Relaxed structures from a DFT study of interstitial H in amorphous In-W oxide (In:W = 5:1)

They can include metastable forms and reference structures, such as a clean host or a free molecule. Learned potentials proposed many of the starting structures, and made any amorphous part.

A periodic cell (HIn50O105W10, charge -1), relaxed in HSE06:
166
Lattice="13.1291 0 0 0 13.1291 0 0 0 13.1291" pbc="T T T"
O 10.152 0.234 0.013
O 8.021 5.825 0.069
O 10.755 6.673 0.092
In 9.435 8.416 0.211
In 3.567 9.509 0.326
O 3.247 1.149 0.541
O 0.3 12.067 0.496
In 9.171 11.77 1.086
O 5.351 5.181 1.2
W 12.797 3.716 1.285
O 12.986 5.459 1.273
O 5.483 9.377 1.294
O 3.16 11.304 1.321
O 12.184 1.5 1.444
In 9.987 1.802 1.437
In 12.252 7.493 1.426
O 1.49 3.199 1.524
O 10.892 3.81 1.492
O 5.976 1.971 1.56
O 7.96 0.309 1.675
O 8.031 7.998 1.725
In 7.192 6.061 1.94
O 2.358 8.688 2.141
O 10.794 8.789 2.081
O 7.941 10.495 2.251
In 3.273 0.859 2.528
W 6.704 9.195 2.509
In 5.471 3.67 2.643
In 12.643 12.928 2.623
O 2.318 5.864 2.72
O 10.546 12.124 2.705
In 1.882 10.884 2.826
O 5.07 12.875 2.828
W 6.632 0.557 2.901
O 7.571 4.287 2.942
O 1.616 12.998 3.1
O 6.209 7.452 3.202
O 0.156 7.671 3.249
O 13.001 3.596 3.35
O 3.651 2.67 3.413
O 9.759 1.979 3.463
W 2.01 7.446 3.454
O 13.004 10.996 3.497
In 1.965 3.907 3.583
In 11.044 10.115 3.592
O 6.519 1.968 3.995
O 5.978 10.024 3.966
O 4.949 4.85 4.198
O 7.52 12.651 4.166
In 11.581 2.674 4.484
O 3.563 7.594 4.464
In 9.723 0.063 4.599
O 11.863 0.563 4.618
In 8.226 3.204 4.629
O 2.088 9.755 4.594
O 8.246 8.719 4.831
In 5.473 6.727 4.977
O 10.404 7.052 5.056
O 9.661 11.089 5.06
O 1.302 6.787 5.176
In 7.512 10.759 5.161
O 10.133 3.927 5.428
O 7.743 6.084 5.404
O 11.946 9.307 5.454
In 4.561 3.429 5.668
O 2.467 3.996 5.65
In 12.477 7.297 5.705
In 0.515 10.588 5.669
O 8.83 1.536 5.849
W 8.903 7.486 5.917
In 3.704 9.427 5.862
O 1.611 12.564 6
O 4.122 1.303 6.056
O 3.988 11.563 6.06
O 5.459 8.484 6.229
O 12.684 2.537 6.283
O 6.592 3.32 6.291
O 12.19 5.301 6.399
In 12.986 0.506 6.525
In 2.724 6.083 6.63
O 4.786 5.549 6.688
O 12.303 11.672 6.799
W 3.258 13.055 6.778
In 10.493 10.636 6.974
W 10.659 4.648 7.076
O 2.776 8.085 7.209
O 9.556 8.732 7.2
O 7.217 10.62 7.153
In 1.116 3.333 7.343
In 6.919 5.248 7.252
O 9.954 6.22 7.451
O 7.656 7.251 7.549
O 1.868 1.346 7.638
In 7.775 1.953 7.564
O 9.592 12.517 7.589
O 8.703 4.032 7.701
O 0.171 7.71 7.739
O 1.293 10.178 7.661
O 1.566 5.154 8.007
In 6.446 8.891 7.982
O 6.772 0.421 8.448
O 3.774 12.74 8.439
O 11.233 3.762 8.497
O 12.485 0.425 8.616
W 1.459 8.552 8.627
In 7.925 11.829 8.721
O 11.034 10.326 8.966
In 12.876 11.26 9.005
In 10.51 0.592 9.079
O 6.313 4.544 9.05
In 9.515 7.913 9.257
O 3.278 9.424 9.322
H 11.283 7.267 9.384
O 8.956 2.024 9.482
O 0.755 3.091 9.63
In 1.156 1.039 9.667
O 5.036 2.231 9.707
O 3.587 4.462 9.72
O 2.226 7.186 9.745
O 8.242 9.823 9.834
O 1.401 12.149 9.797
In 8.636 4.15 9.852
O 5.988 8.343 9.867
O 6.162 11.287 9.907
O 8.506 6.25 10.025
O 0.487 9.3 10.017
In 1.621 5.164 10.127
In 3.238 11.244 10.109
In 5.635 0.269 10.241
W 5.142 3.886 10.302
O 9.291 12.49 10.355
In 12.033 3.53 10.604
In 4.066 7.923 10.605
O 12.828 5.508 10.76
In 10.167 10.637 10.918
O 11.288 1.508 10.97
O 10.217 4.288 11.181
O 5.102 5.994 11.186
O 10.233 8.503 11.24
W 6.712 9.972 11.238
O 12.093 11.61 11.198
O 6.982 3.984 11.281
In 11.868 7.206 11.314
O 3.933 12.769 11.254
In 7.083 6.485 11.43
In 9.03 1.144 11.541
O 6.965 0.95 11.692
O 1.213 1.084 11.819
O 4.962 9.79 11.756
O 2.266 10.559 12.042
O 4.64 3.374 12.114
O 7.487 8.463 12.076
O 2.255 4.689 12.183
In 0.224 10.29 12.18
O 7.362 11.1 12.371
In 12.267 0.327 12.464
O 3.453 7.637 12.613
In 2.343 2.709 12.69
O 12.818 3.324 12.684
In 6.59 2.611 12.84
O 12.923 8.385 12.776
In 2.433 12.574 12.818
In 3.933 5.637 12.933
O 9.957 10.399 12.992
O 8.765 2.72 13.125
In 9.744 4.752 13.094

A periodic cell (HIn50O105W10, charge -1), relaxed in r2SCAN:
166
Lattice="13.1291 0 0 0 13.1291 0 0 0 13.1291" pbc="T T T"
O 8.768 2.647 0.019
In 9.706 4.658 0.065
O 8.031 5.838 0.063
O 10.741 6.637 0.093
In 9.375 8.278 0.256
In 3.625 9.601 0.377
O 0.413 11.979 0.421
O 3.331 1.131 0.558
In 9.207 11.629 0.967
O 5.366 5.045 1.156
W 12.777 3.671 1.306
O 12.921 5.437 1.309
O 5.559 9.547 1.264
O 12.155 1.44 1.406
In 12.244 7.489 1.449
O 3.218 11.423 1.367
In 9.925 1.663 1.55
O 1.515 3.224 1.473
O 6.108 1.927 1.589
O 10.861 3.724 1.577
O 8.066 0.226 1.764
O 8.006 7.958 1.785
In 7.13 6.047 1.933
O 2.213 8.775 2.041
O 10.728 8.708 2.098
O 8.032 10.457 2.302
In 3.325 0.706 2.534
W 6.704 9.217 2.534
O 10.64 12.008 2.49
O 2.297 5.917 2.612
In 5.511 3.589 2.686
In 1.742 10.92 2.688
In 12.543 12.977 2.754
O 5.196 12.866 2.925
W 6.751 0.577 2.998
O 7.566 4.337 3.013
O 6.016 7.489 3.048
O 1.543 13.026 3.095
O 13.043 3.479 3.338
O 0.095 7.7 3.29
O 3.679 2.554 3.417
W 1.981 7.497 3.381
In 2.034 3.872 3.52
In 10.979 10.149 3.52
O 12.958 11 3.543
O 9.696 1.924 3.618
O 5.957 10.062 3.986
O 6.608 2.03 4.064
O 4.738 4.862 4.082
O 3.561 7.719 4.304
O 7.585 12.715 4.362
O 2.097 9.814 4.506
In 11.564 2.756 4.588
O 11.771 0.565 4.716
O 8.264 8.688 4.706
In 8.32 3.349 4.758
In 5.357 6.737 4.872
O 9.686 11.089 5.024
In 9.639 0.166 5.149
O 1.351 6.837 5.123
In 7.551 10.726 5.162
O 7.375 6.26 5.29
O 10.342 6.882 5.252
O 10.233 4.05 5.477
O 11.934 9.297 5.453
O 2.43 4.008 5.618
In 0.56 10.595 5.634
In 4.536 3.484 5.654
In 12.494 7.309 5.663
In 3.742 9.523 5.729
W 8.747 7.427 5.889
O 1.702 12.601 5.991
O 4.227 1.361 6.112
O 4.076 11.623 6.055
O 8.766 1.776 6.161
O 5.431 8.513 6.179
O 12.764 2.509 6.308
O 12.373 5.31 6.345
O 6.558 3.478 6.358
In 13.057 0.499 6.513
O 4.709 5.585 6.61
In 2.683 6.112 6.594
O 12.372 11.665 6.774
W 3.335 13.107 6.805
In 10.604 10.509 6.864
O 8.963 5.499 6.991
O 2.832 8.137 7.139
O 9.538 8.662 7.111
W 10.768 5.043 7.187
O 7.217 10.553 7.159
In 1.158 3.354 7.339
In 6.792 5.389 7.331
O 9.659 12.52 7.372
O 7.557 7.399 7.587
O 1.391 10.225 7.649
O 1.967 1.359 7.68
O 0.263 7.736 7.712
In 7.464 2.008 7.755
O 1.664 5.158 8.048
In 6.193 8.953 8.029
O 10.9 6.505 8.244
O 6.762 0.223 8.384
H 7.822 3.821 8.359
O 10.866 3.772 8.45
O 3.878 12.758 8.474
O 12.527 0.403 8.608
W 1.57 8.568 8.578
In 8.024 11.73 8.671
O 11.104 10.32 8.855
In 10.524 0.604 8.969
In 12.941 11.278 8.98
O 5.836 5.136 9.131
In 9.33 7.83 9.105
O 3.473 9.414 9.27
O 5.592 2.394 9.398
O 8.958 1.941 9.495
O 0.664 3.09 9.556
In 1.189 1.061 9.68
O 2.305 7.183 9.744
O 3.41 3.965 9.827
O 8.32 9.773 9.847
O 1.463 12.161 9.834
In 8.776 4.077 9.9
O 6.051 8.245 9.943
O 6.215 11.182 9.908
O 8.476 6.152 9.974
O 0.625 9.352 9.999
In 1.677 5.147 10.148
In 3.311 11.24 10.084
In 5.663 0.268 10.164
O 9.374 12.404 10.232
W 5.135 3.909 10.259
In 12.027 3.476 10.608
O 12.835 5.483 10.644
In 4.091 7.915 10.693
O 10.463 8.312 10.809
In 10.263 10.496 10.805
O 11.299 1.456 10.953
O 6.992 4.015 11.214
O 12.126 11.555 11.164
O 3.991 12.812 11.22
O 10.28 4.32 11.264
O 4.969 5.938 11.341
W 6.789 9.935 11.263
In 7.02 6.392 11.371
In 11.928 7.071 11.425
In 9.066 1.038 11.514
O 6.988 0.899 11.649
O 1.254 1.133 11.826
O 5.045 9.755 11.798
O 4.665 3.171 12.028
O 2.386 10.556 12.02
O 7.583 8.381 12.056
In 0.32 10.24 12.113
O 2.256 4.726 12.224
O 7.475 11.066 12.407
In 12.28 0.27 12.485
In 2.483 2.718 12.688
O 12.767 3.325 12.686
O 3.428 7.712 12.71
In 6.599 2.575 12.807
O 12.967 8.343 12.788
In 2.455 12.607 12.774
O 10.008 10.178 12.862
O 10.144 0.144 13.103
In 3.831 5.726 13.116

A periodic cell (HIn50O105W10, charge -1), relaxed in HSE06:
166
Lattice="13.1291 0 0 0 13.1291 0 0 0 13.1291" pbc="T T T"
In 9.707 4.656 0.04
O 8.018 5.789 0.096
O 10.721 6.663 0.054
In 9.367 8.298 0.285
In 3.623 9.604 0.362
O 0.39 12.053 0.389
O 3.306 1.143 0.562
In 9.254 11.626 0.958
O 5.331 5.095 1.191
W 12.766 3.667 1.29
O 12.89 5.426 1.303
O 5.544 9.57 1.266
O 12.149 1.448 1.415
In 12.227 7.474 1.428
O 3.19 11.411 1.355
In 9.929 1.678 1.527
O 1.491 3.232 1.453
O 10.85 3.727 1.547
O 6.132 1.945 1.582
O 8.073 0.217 1.756
O 7.987 7.942 1.773
In 7.111 6.047 1.953
O 10.73 8.688 2.109
O 2.412 8.759 2.144
O 8.044 10.433 2.22
O 10.712 11.942 2.444
In 3.333 0.739 2.53
W 6.707 9.228 2.499
In 5.516 3.596 2.671
O 2.265 5.913 2.696
In 12.583 12.946 2.704
In 1.848 10.917 2.791
O 5.203 12.895 2.9
W 6.767 0.574 2.981
O 7.568 4.348 3.022
O 6.007 7.521 3.046
O 1.577 13.022 3.099
O 0.163 7.788 3.176
O 13.03 3.477 3.312
O 3.666 2.589 3.381
W 1.97 7.502 3.425
In 2.003 3.866 3.506
In 11.046 10.125 3.516
O 13.016 10.985 3.544
O 9.701 1.913 3.59
O 6.633 2.015 4.038
O 6.043 10.072 3.967
O 4.818 4.854 4.097
O 7.6 12.709 4.332
O 3.492 7.635 4.49
In 11.573 2.73 4.551
O 2.122 9.823 4.579
O 11.768 0.555 4.679
In 8.326 3.335 4.732
O 8.345 8.681 4.737
In 5.356 6.759 4.865
O 9.723 11.102 4.997
In 9.65 0.172 5.135
In 7.607 10.729 5.143
O 1.234 6.902 5.158
O 7.365 6.312 5.298
O 10.346 6.821 5.338
O 10.244 4.016 5.436
O 11.94 9.27 5.474
O 2.427 4.035 5.581
In 4.522 3.508 5.653
In 0.546 10.573 5.659
In 12.449 7.302 5.889
W 8.755 7.419 5.917
In 3.7 9.508 5.864
O 1.688 12.608 6.032
O 4.191 1.363 6.095
O 8.754 1.77 6.128
O 4.036 11.624 6.113
O 12.804 2.492 6.247
O 5.43 8.545 6.204
O 6.53 3.457 6.361
O 12.354 5.255 6.386
In 13.038 0.493 6.483
In 2.665 6.15 6.547
O 4.694 5.606 6.596
O 12.354 11.671 6.742
W 3.315 13.127 6.827
In 10.59 10.522 6.856
O 8.897 5.385 6.963
W 10.713 4.993 7.149
O 9.535 8.67 7.128
O 7.274 10.577 7.134
O 2.792 8.132 7.217
In 1.145 3.377 7.304
In 6.752 5.374 7.305
O 9.654 12.535 7.362
O 7.591 7.365 7.594
O 1.974 1.395 7.687
In 7.478 1.995 7.727
O 1.322 10.19 7.679
O 0.236 7.699 7.84
O 1.722 5.148 8.025
In 6.297 8.968 8
O 10.829 6.473 8.174
O 6.766 0.243 8.399
O 10.827 3.75 8.415
H 7.788 3.763 8.373
O 3.856 12.788 8.489
O 12.515 0.417 8.573
W 1.544 8.562 8.665
In 8.027 11.753 8.668
O 11.106 10.376 8.835
In 10.526 0.591 8.968
In 12.934 11.296 8.967
O 5.841 5.075 9.111
In 9.333 7.8 9.115
O 3.376 9.434 9.336
O 8.977 1.922 9.5
O 5.537 2.365 9.466
O 0.627 3.118 9.524
In 1.165 1.094 9.655
O 2.294 7.181 9.792
O 8.323 9.754 9.822
O 1.432 12.195 9.816
O 3.414 3.984 9.87
In 8.752 4.058 9.892
O 6.026 8.297 9.891
O 6.25 11.192 9.903
O 8.47 6.135 9.989
O 0.599 9.352 10.048
In 1.664 5.143 10.127
In 3.256 11.271 10.096
In 5.665 0.246 10.178
O 9.381 12.396 10.224
W 5.134 3.9 10.274
In 12.02 3.49 10.607
O 12.834 5.498 10.658
In 4.107 7.93 10.683
O 10.526 8.323 10.73
In 10.266 10.483 10.78
O 11.322 1.456 10.941
O 6.991 4 11.214
O 10.26 4.29 11.246
W 6.795 9.918 11.234
O 12.112 11.552 11.163
O 4.005 12.783 11.24
O 5.01 5.963 11.323
In 7.052 6.362 11.415
In 11.958 7.107 11.425
In 9.068 1.027 11.503
O 6.998 0.883 11.644
O 1.292 1.171 11.785
O 5.067 9.744 11.794
O 7.597 8.361 12.026
O 2.357 10.583 12.039
O 4.682 3.207 12.064
In 0.3 10.275 12.136
O 2.27 4.734 12.22
O 7.48 11.031 12.372
In 12.27 0.286 12.456
In 2.493 2.734 12.68
O 12.746 3.329 12.68
O 3.443 7.72 12.69
In 6.611 2.548 12.793
O 12.959 8.375 12.802
O 10.001 10.165 12.835
In 2.446 12.626 12.783
O 10.148 0.152 13.095
O 8.774 2.634 13.126
In 3.854 5.735 13.073

A periodic cell (HIn50O105W10, charge -1), relaxed in r2SCAN:
166
Lattice="13.1291 0 0 0 13.1291 0 0 0 13.1291" pbc="T T T"
In 9.972 4.732 0.147
O 10.907 6.705 0.137
O 10.095 12.711 0.136
In 3.556 9.57 0.37
O 3.396 1.216 0.522
O 0.264 11.974 0.598
O 5.407 5.235 1.085
O 5.584 9.423 1.103
O 11.972 1.337 1.321
In 9.934 10.976 1.303
O 7.312 13.077 1.276
In 10.036 2.261 1.429
O 1.541 3.149 1.366
O 3.2 11.376 1.394
O 6.164 2.23 1.526
O 0.046 5.72 1.513
W 13.044 3.963 1.602
In 12.209 7.679 1.585
O 8.157 8.032 1.606
In 7.283 6.128 1.813
O 2.209 8.874 2.073
O 8.064 10.523 2.132
O 11.002 9.245 2.219
W 6.795 9.252 2.361
In 3.144 1.155 2.527
O 2.627 6.164 2.455
O 11.495 3.624 2.622
In 5.525 3.845 2.675
W 6.665 0.686 2.764
In 12.598 13.101 2.777
O 5.001 0.109 2.905
In 1.859 11.043 2.895
O 10.68 12.08 2.903
O 8.801 1.646 2.983
O 7.552 4.508 3.037
O 1.576 0.036 3.107
O 6.248 7.518 3.064
O 0.234 7.62 3.432
W 2.143 7.597 3.382
O 3.703 2.848 3.479
O 0.612 3.885 3.593
O 5.996 10.13 3.752
O 13.068 11.202 3.755
O 6.348 2.2 4.039
In 11.184 10.201 4.011
In 2.494 4.503 4.095
O 7.438 12.71 4.073
O 4.737 4.983 4.287
O 3.719 7.872 4.294
In 9.628 0.162 4.361
O 11.68 1.001 4.525
In 8.273 3.202 4.548
O 8.33 8.828 4.567
O 2.052 9.743 4.607
In 12.055 3.279 4.699
In 5.526 6.884 4.9
O 1.703 6.426 5.077
O 10.35 6.907 5.058
In 7.401 10.833 5.086
O 9.559 11.208 5.101
O 7.631 6.245 5.346
In 4.832 2.994 5.479
O 10.135 3.891 5.479
O 12.151 9.094 5.511
In 12.719 7.09 5.589
O 8.83 1.523 5.717
W 8.886 7.614 5.733
In 0.529 10.567 5.801
In 3.693 9.421 5.888
O 4.035 1.108 6.095
O 2.996 3.881 6.118
O 12.191 5.133 6.088
O 5.649 8.829 6.062
O 3.751 11.499 6.137
O 1.405 12.608 6.239
O 13.12 2.462 6.305
In 12.614 0.503 6.442
O 6.683 3.334 6.424
O 12.042 11.636 6.632
O 4.997 6.149 6.819
In 2.922 6.009 6.944
O 9.662 8.744 6.998
W 3.099 13.002 6.954
O 7.554 10.612 7.124
In 10.121 10.849 7.075
W 10.682 4.734 7.203
In 6.894 5.326 7.218
O 2.712 8.109 7.192
In 7.773 1.692 7.428
In 1.49 3.157 7.51
O 7.83 7.299 7.534
O 8.848 4.473 7.642
O 0.2 7.554 7.664
O 1.052 10.155 7.845
O 9.46 12.757 7.799
O 10.643 6.37 7.916
In 6.505 8.946 7.916
O 1.39 5.112 7.984
O 2.082 1.237 8.063
O 6.559 0.277 8.253
O 11.323 3.664 8.451
O 3.808 12.472 8.538
O 12.288 0.377 8.567
W 1.341 8.47 8.675
In 7.829 11.869 8.823
O 10.924 10.289 8.894
In 9.371 7.753 9.036
In 12.678 11.338 8.957
O 6.325 4.675 9.087
O 8.806 2.114 9.19
In 10.346 0.713 9.435
O 5.068 2.27 9.397
O 3.046 9.366 9.409
O 3.524 4.454 9.455
O 2.235 7.052 9.667
O 5.848 8.3 9.719
O 8.181 9.664 9.737
In 8.566 4.063 9.84
O 6.063 11.134 9.777
In 0.8 0.991 9.878
O 0.767 3.087 9.888
O 1.186 12.091 9.898
In 5.298 0.217 9.955
In 1.552 5.111 10.117
O 8.502 6.142 10.064
O 0.263 8.879 10.138
W 5.041 3.865 10.153
In 3.034 11.2 10.185
O 9.141 12.368 10.499
In 3.973 7.859 10.596
O 12.717 5.556 10.686
In 11.993 3.559 10.803
O 10.386 8.179 10.797
In 10.111 10.444 10.816
O 11.637 1.435 10.962
W 6.575 9.827 11.09
O 4.902 5.926 11.188
O 11.972 11.493 11.203
O 3.764 12.779 11.242
O 6.858 3.922 11.302
O 10.032 3.936 11.308
In 6.927 6.212 11.345
In 12.177 7.346 11.42
O 6.548 0.684 11.531
O 4.848 9.755 11.664
O 4.469 3.204 11.867
O 7.283 8.266 11.895
O 1.145 1.048 11.997
H 9.088 2.47 12.102
O 2.227 10.569 12.116
O 2.202 4.724 12.158
O 7.365 10.951 12.196
In 0.191 10.356 12.287
In 8.23 12.959 12.377
In 12.078 0.197 12.628
In 6.362 2.387 12.648
In 2.373 2.684 12.569
O 3.362 7.7 12.637
O 8.609 1.974 12.8
O 9.949 9.829 12.766
In 9.195 7.927 12.86
In 2.426 12.624 12.923
O 8.196 5.942 13.038
O 13.041 8.454 12.968
O 12.351 3.707 13.07
In 3.78 5.732 13.058

A periodic cell (HIn50O105W10, charge -1), relaxed in HSE06:
166
Lattice="13.1291 0 0 0 13.1291 0 0 0 13.1291" pbc="T T T"
In 9.957 4.746 0.132
O 10.88 6.713 0.14
O 10.082 12.605 0.086
In 3.546 9.573 0.358
O 3.37 1.209 0.553
O 0.26 12.006 0.561
O 5.393 5.252 1.106
O 5.549 9.431 1.151
O 11.892 1.28 1.309
In 9.916 10.939 1.31
O 7.333 13.09 1.278
In 10.039 2.325 1.446
O 1.541 3.201 1.363
O 3.161 11.368 1.383
O 6.203 2.239 1.518
O 0.024 5.751 1.515
W 13.058 4.003 1.612
In 12.191 7.692 1.581
O 8.116 8.029 1.602
In 7.261 6.133 1.829
O 2.216 8.869 2.083
O 8.047 10.501 2.123
O 10.996 9.241 2.239
W 6.772 9.253 2.381
O 2.604 6.168 2.471
In 3.17 1.119 2.55
O 11.533 3.607 2.63
In 5.53 3.836 2.665
W 6.692 0.698 2.753
In 12.586 13.101 2.774
O 5.04 0.111 2.889
In 1.862 11.048 2.908
O 10.673 12.066 2.897
O 8.814 1.661 2.982
O 7.542 4.519 3.049
O 1.57 0.036 3.094
O 6.242 7.527 3.082
O 0.234 7.635 3.429
W 2.133 7.596 3.381
O 3.709 2.831 3.469
O 0.621 3.919 3.593
O 13.071 11.21 3.749
O 6.02 10.137 3.78
O 6.352 2.202 4.025
In 11.199 10.215 4.01
In 2.51 4.497 4.081
O 7.467 12.726 4.055
O 4.727 4.973 4.26
O 3.695 7.875 4.295
In 9.647 0.176 4.354
O 11.69 0.992 4.529
In 8.27 3.198 4.548
O 8.321 8.841 4.586
O 2.055 9.777 4.619
In 12.068 3.299 4.703
In 5.498 6.874 4.9
O 1.696 6.438 5.077
O 10.3 6.92 5.085
In 7.443 10.865 5.072
O 9.585 11.221 5.113
O 7.599 6.273 5.367
In 4.829 2.994 5.465
O 10.136 3.886 5.46
O 12.155 9.103 5.504
In 12.733 7.106 5.585
O 8.814 1.517 5.71
W 8.852 7.63 5.753
In 0.531 10.573 5.811
In 3.684 9.428 5.892
O 4.039 1.105 6.109
O 2.993 3.876 6.087
O 12.165 5.165 6.058
O 5.601 8.775 6.078
O 3.74 11.503 6.177
O 13.127 2.467 6.289
O 1.416 12.617 6.253
In 12.632 0.511 6.444
O 6.67 3.327 6.416
O 12.064 11.651 6.632
O 4.974 6.093 6.794
In 2.909 6.029 6.926
O 9.617 8.77 7.013
W 3.103 13.01 6.969
O 7.48 10.636 7.101
In 10.161 10.846 7.075
W 10.658 4.761 7.173
In 6.874 5.32 7.222
O 2.724 8.12 7.202
In 7.767 1.695 7.42
In 1.502 3.159 7.477
O 7.809 7.303 7.546
O 8.835 4.487 7.615
O 0.23 7.542 7.65
O 9.47 12.726 7.799
O 10.614 6.383 7.901
In 6.499 8.955 7.893
O 1.026 10.137 7.859
O 1.436 5.092 7.987
O 2.075 1.254 8.054
O 6.588 0.294 8.292
O 11.309 3.707 8.399
O 12.28 0.39 8.563
O 3.802 12.503 8.554
W 1.341 8.457 8.679
In 7.836 11.857 8.803
O 10.941 10.312 8.9
In 9.345 7.744 9.042
In 12.683 11.358 8.961
O 8.845 2.123 9.147
O 6.311 4.634 9.078
In 10.343 0.697 9.429
O 3.008 9.373 9.439
O 5.071 2.247 9.475
O 3.524 4.401 9.521
O 2.265 7.038 9.645
O 5.818 8.353 9.691
O 8.18 9.659 9.718
In 8.587 4.052 9.822
O 6.087 11.149 9.795
In 0.794 1.02 9.872
O 0.721 3.104 9.871
O 1.185 12.127 9.872
In 5.318 0.191 9.985
O 8.486 6.117 10.046
In 1.551 5.108 10.116
O 0.261 8.802 10.127
W 5.055 3.85 10.182
In 3.002 11.213 10.181
O 9.146 12.352 10.484
In 3.976 7.867 10.587
O 12.736 5.553 10.733
In 12.009 3.555 10.845
O 10.379 8.169 10.778
In 10.117 10.433 10.818
O 11.628 1.42 10.972
W 6.58 9.818 11.073
O 4.936 5.929 11.174
O 11.987 11.459 11.198
O 6.894 3.909 11.293
O 10.05 3.948 11.295
O 3.797 12.726 11.265
In 6.952 6.186 11.357
In 12.156 7.345 11.417
O 6.564 0.673 11.554
O 4.878 9.741 11.681
O 4.519 3.226 11.92
O 7.294 8.247 11.852
O 1.206 1.085 11.959
H 9.129 2.44 12.104
O 2.236 4.716 12.149
O 2.211 10.57 12.114
O 7.375 10.918 12.186
In 0.187 10.361 12.321
In 8.234 12.928 12.368
In 12.022 0.166 12.623
In 6.414 2.381 12.646
In 2.406 2.692 12.595
O 3.387 7.699 12.624
O 8.655 1.941 12.795
O 9.96 9.798 12.764
In 9.169 7.93 12.874
In 2.421 12.636 12.912
In 3.811 5.731 13.022
O 13.004 8.463 12.965
O 12.36 3.708 13.102
O 8.184 5.942 13.059

A periodic cell (In50O105W10), relaxed in r2SCAN:
165
Lattice="13.1291 0 0 0 13.1291 0 0 0 13.1291" pbc="T T T"
O 10.875 6.702 0.1
O 8.882 2.934 0.192
O 10.075 13.019 0.184
In 3.576 9.529 0.331
O 0.312 11.981 0.504
O 3.321 1.194 0.557
O 5.486 5.225 1.024
O 1.252 3.175 1.118
O 5.604 9.414 1.064
O 7.456 0.032 1.248
O 12.149 1.349 1.303
In 9.926 11.076 1.276
In 10.067 1.775 1.43
O 3.213 11.331 1.37
O 6.117 2.193 1.515
W 12.786 3.865 1.546
O 12.937 5.621 1.529
In 12.185 7.673 1.537
O 8.183 8.031 1.613
In 7.316 6.131 1.826
O 2.226 8.796 2.024
O 10.979 9.275 2.136
O 8.066 10.534 2.079
W 6.797 9.261 2.337
O 2.532 6.046 2.424
In 3.257 1.008 2.563
O 11.195 3.463 2.55
In 5.489 3.837 2.627
W 6.72 0.689 2.754
In 12.667 13.093 2.793
O 5.087 0.001 2.861
In 1.867 10.975 2.851
O 10.682 12.155 2.853
O 8.782 1.603 3.042
O 7.529 4.481 3.001
O 6.233 7.524 3.026
O 1.632 13.093 3.133
W 2.113 7.515 3.323
O 3.623 2.834 3.384
O 0.205 7.624 3.379
O 0.427 3.747 3.467
O 5.988 10.143 3.71
O 13.061 11.165 3.69
In 11.178 10.188 3.947
O 6.312 2.16 4.002
In 2.323 4.4 4.019
O 7.471 12.691 4.062
O 4.715 4.945 4.238
O 3.666 7.784 4.26
In 9.631 0.149 4.452
O 11.685 0.954 4.523
In 8.244 3.209 4.531
O 8.316 8.847 4.51
In 11.918 3.198 4.638
O 2.054 9.729 4.571
In 5.513 6.832 4.848
O 1.629 6.354 5.016
O 10.341 6.929 5.05
In 7.401 10.832 5.053
O 9.591 11.187 5.081
O 7.632 6.245 5.286
In 4.795 3.032 5.426
O 10.099 3.923 5.424
O 12.128 9.122 5.49
In 12.693 7.112 5.562
W 8.851 7.625 5.683
O 8.816 1.544 5.751
In 3.687 9.404 5.831
In 0.549 10.573 5.762
O 2.921 3.867 6.018
O 12.174 5.149 6.031
O 5.624 8.769 5.974
O 4.101 1.106 6.066
O 13.109 2.481 6.219
O 3.813 11.475 6.159
O 1.474 12.584 6.203
O 6.684 3.389 6.3
In 12.713 0.511 6.442
O 12.103 11.663 6.609
In 2.909 6.002 6.843
O 4.989 6.104 6.787
W 3.169 12.999 6.939
O 9.604 8.763 6.977
In 10.231 10.8 7.037
W 10.684 4.763 7.143
O 2.7 8.094 7.134
O 7.421 10.655 7.085
In 6.888 5.342 7.23
In 7.733 1.838 7.434
O 7.786 7.321 7.447
In 1.437 3.183 7.462
O 8.846 4.469 7.568
O 0.194 7.571 7.641
In 6.457 8.948 7.827
O 1.079 10.163 7.806
O 9.542 12.67 7.781
O 10.625 6.374 7.916
O 2.074 1.25 7.961
O 1.425 5.134 7.956
O 11.368 3.656 8.332
O 6.606 0.41 8.358
O 12.348 0.38 8.569
W 1.355 8.478 8.639
O 3.848 12.55 8.552
In 7.842 11.91 8.736
O 6.365 4.247 8.926
O 11.022 10.234 8.861
In 12.742 11.349 8.942
In 9.323 7.764 9.003
O 8.894 2.133 9.137
O 3.082 9.384 9.342
In 10.38 0.703 9.4
O 3.618 4.537 9.428
O 4.765 2.182 9.604
O 2.243 7.086 9.647
In 8.539 4.077 9.744
O 5.867 8.409 9.672
O 8.204 9.716 9.705
In 0.921 0.996 9.795
O 0.798 3.094 9.759
O 8.246 6.179 9.819
O 6.123 11.257 9.827
O 1.253 12.082 9.913
In 5.422 0.266 10.111
In 1.626 5.117 10.077
O 0.279 8.917 10.11
W 5.05 3.826 10.183
In 3.126 11.208 10.159
In 3.998 7.882 10.543
O 9.16 12.379 10.482
In 12.008 3.588 10.588
O 12.823 5.554 10.699
In 10.136 10.445 10.731
O 10.342 8.166 10.796
O 11.605 1.515 10.941
O 10.177 4.414 10.915
O 4.978 5.97 11.072
W 6.605 9.862 11.055
O 11.972 11.544 11.179
O 6.92 4.047 11.253
O 3.895 12.706 11.32
In 6.974 6.28 11.378
In 12.162 7.327 11.358
O 6.789 1.003 11.576
O 4.881 9.752 11.623
O 1.206 1.069 11.904
O 7.351 8.32 11.881
O 4.586 3.349 11.982
O 2.243 4.703 12.103
O 2.266 10.533 12.072
In 0.223 10.345 12.187
O 7.344 10.987 12.213
In 8.225 12.921 12.327
In 12.22 0.267 12.536
In 2.458 2.68 12.554
O 3.43 7.658 12.591
O 9.919 9.973 12.722
In 6.765 2.694 12.794
In 9.942 4.719 12.915
In 3.882 5.67 12.933
In 9.241 8.02 12.904
O 12.992 8.462 12.912
In 2.442 12.591 12.901
O 8.243 5.962 13.045
O 11.858 3.714 13.069
